Simulation summary

Compound  System  Theory  Remark  lg K for complex formation at 25 °C
reaction [Co(H2O)6]³⁺ + C3H4N2 ⇌ [Co(C3H4N2)(H2O)5]³⁺ + H2O in aqueous solution  ligand, in any protonation state: imidazole  r2SCAN-D4/SMD//B3LYP-D4 with no outer waters  the same calculation in ωB97M-V/SMD missed its lab check; the method's mean absolute error on like measurements is 8.8 log units; a ligand is largely a radical, so the oxidation state is only formal; a species may have a lower form  3.8
aqueous equilibrium [Cd(HO2)(H2O)5]⁺ + HO2⁻ ⇌ [Cd(HO2)2(H2O)5]  ligand, in any protonation state: peroxide  PBE0-D3(BJ)/SMD//B3LYP-D4 with 12 explicit outer waters  the same calculation in ωB97M-V/SMD missed its lab check; the method's mean absolute error on like measurements is 2.2 log units  -0.6
substitution of NH2OH for H2O in aqueous [Mn(NH2OH)(H2O)5]²⁺ to form [Mn(NH2OH)2(H2O)4]²⁺  ligand, in any protonation state: hydroxylamine  PBE0-D3(BJ)/SMD//B3LYP-D4 with 12 explicit outer waters  the same calculation in ωB97M-V/SMD missed its lab check; the method's mean absolute error on like measurements is 2.2 log units  0.4
binding of the NO3⁻ anion to [Ni(H2O)6]²⁺ yielding [Ni(NO3)(H2O)5]⁺ + H2O in water  ligand, in any protonation state: nitrate  r2SCAN-D4/SMD//B3LYP-D4 with no outer waters  the same calculation in ωB97M-V/SMD missed its lab check; the method's mean absolute error on like measurements is 8.8 log units  3.9